| crystal | symmetry | functional | result |
|---|---|---|---|
| La2(CN2)3 | C2/m | DFT-r2SCAN | electric field gradient Vzz at La -4.34 ×10²¹ V/m²; ηQ(La) 0.96; abs(CQ) for La 21.6 MHz; highest-frequency La NQR line 4.18 MHz |
| Ba2Cu3Ge5 | Ibam | DFT-r2SCAN | electric field gradient Vzz at Ba 3.56 ×10²¹ V/m²; ηQ(Ba) 0.35; abs(CQ) for Ba 20.3 MHz; highest-frequency Ba NQR line 10.4 MHz |